DFT results

Hf3Zr3O10Se2(210) surface (space group Pc, no. 7) | r2SCAN+rVV10 | surface energy 1.55 J/m²
Na2Nb4Mo2O17(0001) surface (space group P321, no. 150) | r²SCAN | surface energy 0.33 J/m²
Ga2TeSe(11-20) surface (space group R3m, no. 160) | r2SCAN+rVV10 | surface energy 0.68 J/m²
AcRhSi3(111) surface (space group Cmmm, no. 65) | r²SCAN | surface energy 0.94 J/m²
Th2TaVN6(11-2) surface (space group P21/c, no. 14) | r²SCAN | surface energy 1.31 J/m²
W24Mo3TcGeAs(001) surface (space group P4mm, no. 99) | r²SCAN | surface energy 0.60 J/m²
Na3IrAu2Sn3(21-30) surface (space group P-62m, no. 189) | r²SCAN | surface energy 0.65 J/m²
BaTiO3 (space group P63/mmc), (10-10) surface | r²SCAN | surface energy 0.83 J/m²
ZnGa2TeSe3(011) surface (space group P1, no. 1) | r2SCAN+rVV10 | surface energy 0.58 J/m²
ludwigite-type Mg2InO2(BO3), (111) surface | r2SCAN+rVV10 | surface energy 1.55 J/m²
Pb2RhTaO6(210) surface (space group Fm-3m, no. 225) | r²SCAN | surface energy 1.18 J/m²
Ba3Ca3Au2Si(0001) surface (space group P-62m, no. 189) | r²SCAN | surface energy 0.47 J/m²
Nb6Ni16Ge3As4(10-17) surface (space group R-3m, no. 166), no spin | r²SCAN | surface energy 1.93 J/m²
La8Sc3Al4HfO24(110) surface (space group P4/m, no. 83) | r²SCAN | surface energy 1.22 J/m²
CdS2(100) surface (space group P21/c, no. 14) | r2SCAN+rVV10 | surface energy 0.45 J/m²
K2GaAlSe4 (space group I-42m), (110) surface | r²SCAN | surface energy 0.20 J/m²
Cu2RhGeSe4(001) surface (space group I-42m, no. 121) | r²SCAN | surface energy 0.38 J/m²
MgCdS2(001) surface (space group P-4m2, no. 115) | r²SCAN | surface energy 0.69 J/m²
P4S3I2 (space group Pnma), (130) surface | r2SCAN+rVV10 | surface energy 0.18 J/m²
YHf2(11-21) surface (space group P6/mmm, no. 191) | r²SCAN | surface energy 1.68 J/m²
MgCdAs4(012) surface (space group F222, no. 22) | r²SCAN (remark: perhaps lowered by a distortion) | surface energy 0.63 J/m²
Pd2AlSi(010) surface (space group P21, no. 4) | r²SCAN | surface energy 1.14 J/m²
A15 Nb3Pt(110) surface (space group Pm-3n, no. 223) | r²SCAN | surface energy 2.73 J/m²
MnPtCd(001) surface (space group Imm2, no. 44) | r²SCAN | surface energy 1.03 J/m²